Computed values

Within rev-vdW-DF2 on r2SCAN+rVV10 geometries, one Pb atom on defect-free freestanding single-layer 1H-MoS2 (remark: not checked against measurements; assumes that the spin changes freely) is found to have a barrier to pass through the sheet from where it lands of 6.93 eV.
the reaction tmm* → CH2C(CH)CH2* + H* on Si-terminated tetragonal WSi2(112) (tmm: trimethylenemethane) was studied in r2SCAN+rVV10//rev-vdW-DF2 (remark: the same calculation in rev-vdW-DF2 missed its lab check), where its activation barrier from the adsorbed reactant equals 1.28 eV.
gaseous BH3(CO) (name: carbonyltrihydridoboron) was studied in ωB97X-D3(BJ), where its zero-point energy equals 1.008 eV, its lowest harmonic wavenumber equals 306 cm-1 and its highest harmonic wavenumber equals 2566 cm-1.
Within PBE0-D3(BJ)//ωB97X-D3(BJ), the EI fragmentation Co(CO)(NO)(N2) + e⁻ → [N2]⁺ + Co(CO)(NO) + 2e⁻ (gas phase) (remark: not checked against measurements) is found to have a thermochemical threshold energy at 0 K of 16.38 eV.
Within HSE06 on r2SCAN geometries, an O atom (bonded to 1 In, 1 Ga and 1 Zn; 1.96 Å from the defect) at interstitial H (charge +1; as a hydroxyl; nearest metals In at 2.4 Å, In at 2.6 Å, In at 2.7 Å, Zn at 2.7 Å and In at 3.1 Å) in a-In–Ga–Zn–O with cation ratio In:Ga:Zn = 4:1:1 (remark: such values missed their lab check; a learned potential made the glass) is found to have a quadrupole coupling C_Q of ¹⁷O of 4.80 MHz.
a zero-bias junction of FE ZrO2(001) (Pca2_1) with N-terminated VN(111) on both sides (film thickness 8 cation planes, misfit strain taken up by rock-salt VN, sharp interfaces, no domain walls, P measured from cubic fluorite) was studied in PBEsol with a finer k-mesh on r2SCAN+rVV10 geometries (remark: the same calculation in HSE06 missed its lab check; the electrode is strained by up to 5.0%; an electrode reconstructed), where its electron barrier (interface that the polarization points away from) equals 1.77 eV, its electron barrier (interface that the polarization points toward) equals 2.23 eV, its hole barrier (interface that the polarization points away from) equals 2.12 eV and its hole barrier (interface that the polarization points toward) equals 1.65 eV.
Within PBEsol + Boltzmann transport with a constant mean free path, Mo3NiB3 (No. 63) (crystal structure from r²SCAN, cell edges a, b, c in order of increasing length) (remark: not checked against measurements) is found to have a transverse orbital magnetoresistance Δρ/ρ (averaged over three axes, with field times mean free path at 100 T nm) of 2.2 %, a transverse orbital magnetoresistance Δρ/ρ (averaged over three axes, with field times mean free path at 1000 T nm) of 42 %, a longitudinal orbital magnetoresistance Δρ/ρ (averaged over three axes, with field times mean free path at 100 T nm) of 0.98 % and a longitudinal orbital magnetoresistance Δρ/ρ (averaged over three axes, with field times mean free path at 1000 T nm) of 18 %.
the dissociation of adsorbed HCOOH into adsorbed HCOO and H on Cl-precovered Rh(111) (6.0 Cl atoms per nm²) (simulation cell of 1.01 nm² in the surface plane) was studied in rev-vdW-DF2, where its O-H distance in the transition state (breaking bond) equals 1.95 Å, its magnitude of the transition state's imaginary frequency (rigid slab) equals 282 cm-1, its net Bader charge on the adsorbate in the transition state equals -0.52 e and its zero-point correction to the forward barrier equals -0.18 eV.
the aqueous cleavage of the Si-O bond of SiF3-OB(OH)3⁻ (a cluster model of borosilicate glass) by acid hydrolysis with H3O⁺ (associative attack at 1 molar etchant, with 3 more water molecules included explicitly) was studied in ωB97M-V/SMD//B3LYP-D4 (remark: this method missed its lab check), where its Gibbs energy of the reactant complex relative to the separated reactants (25 °C) equals -4.2 kJ/mol, its Gibbs energy of the first transition state relative to the separated reactants (Si-O forms, 25 °C) equals 12.5 kJ/mol, its Gibbs energy of the first intermediate relative to the separated reactants (adduct, 25 °C) equals 8.0 kJ/mol, its Gibbs energy of the second transition state relative to the separated reactants (H transfer, 25 °C) equals 20.9 kJ/mol, its Gibbs energy of the second intermediate relative to the separated reactants (adduct, 25 °C) equals 7.8 kJ/mol and its Gibbs energy of the third transition state relative to the separated reactants (H transfer, 25 °C) equals 12.4 kJ/mol.
A free-standing 0.59 nm diameter [100] nanowire of Co (Fm-3m) (9 atoms per repeat) was studied in PBEsol (remark: this method missed its lab check on elements' work functions), where its work function equals 4.30 eV.
The reaction Hf* + F* + SiCl4(g) → HfCl* + SiFCl3(g) at a top Hf atom (originally bonded to 6 F) on HfOF2 (amorphous) (lateral cell area of 1.39 nm²) was studied in r2SCAN+rVV10 (remark: not checked against measurements; one site of one small amorphous model), where its reaction energy of the ligand's uptake equals -0.28 eV.
Within r2SCAN, O_i in a-InGaZnO4 (site forming a peroxide in charge state 0, one O bonded to two Ga (1.91 and 2.08 Å), the other to Zn (2.00 Å) and In (2.17 Å)) (remark: a learned potential made the glass; not checked against measurements, and a related check on crystals missed; a single hole may be bound too weakly; one site in one model; includes a lasting rearrangement of the glass; a lower form of another sort isn't counted) is found to have a transition level below conduction band (-1/-2) of 1.26 eV and a transition level above valence band (-1/-2) of 0.03 eV.